Computed values

Within DFT (r2SCAN), an O atom (bonded to 2 In, 1 Ga and 1 Zn; 3.93 Å from the defect) at interstitial H (charge -1; as H on metal; nearest metals In at 1.9 Å, In at 1.9 Å, Zn at 2.9 Å, Ga at 3.1 Å and Zn at 3.7 Å) in a-InGaZnO4 obtained at a quenching rate of 270 K ps⁻¹ (remark: such values missed their lab check; a learned potential made the glass; usually not the lowest form at this charge; the sign means little, as η is near 1) is found to have an oxygen-17 quadrupolar coupling C_Q of -2.90 MHz and a quadrupolar asymmetry of 0.94.